Computed values

germanium at the coincidence-lattice interface of copper (111) with the nitrogen-terminated (111) face of TiN, one solute per 0.66 nm² of interface, lattice-matched at 4:3 surface cells with a 30° twist, mismatch strain of -2.4% and -2.4% taken up by TiN | DFT-PBEsol (remark: the same calculation in r2SCAN missed its lab check; an idealized interface, with no sites tried inside the TiN) | Rice-Wang change in work of separation per solute atom, solute on the Cu fracture surface (negative if embrittling) -0.79 eV
In1 P1, indium–phosphorus divacancy, charge-state-specific ground-state geometry | DD-r²SCAN | minimum eigenvalue of the elastic dipole tensor P(q = -2), electron chemical potential at the VBM (positive for a defect that expands the host) -18.9 eV | median eigenvalue of P_ij for q = -2 and E_F = E_v (positive = lattice expansion) -11.2 eV | largest principal elastic dipole component, q = -2, Fermi level referenced to and set at the VBM (positive sign for lattice dilation) -10.7 eV
the reaction Al(CH3)Br2* → AlBr2* + CH3* on Al-terminated Al3Ta(110) | harmonic transition-state theory on rev-vdW-DF2 (remark: this method missed its lab check on barriers; no saddle, and the path may rise further) | base-10 logarithm of the forward reaction rate constant in s⁻¹ at 200 °C 7.7 | base-10 logarithm of the forward reaction rate constant in s⁻¹ at 300 °C 8.5 | base-10 logarithm of the forward reaction rate constant in s⁻¹ at 400 °C 9.0 | 300 °C reverse rate constant per site at unit coverages, log10(k/s⁻¹) 12.8 | common logarithm of the reaction probability per molecule striking the surface from the gas at 300 °C 0.0
aqueous conversion of [Zn(HO2)2(H2O)3] (trigonal bipyramidal, singlet, ligand bound by 2 O, protonated at O ×2) to [Zn(HO2)2(H2O)2] (tetrahedral, singlet, ligand bound by 2 O, protonated at O ×2), balanced by liquid water; ligand, in any protonation state: peroxide | ωB97M-V/SMD//B3LYP-D4 with no outer waters (remark: not checked against measurements) | standard Gibbs free energy change at 25 °C 1.4 kJ/mol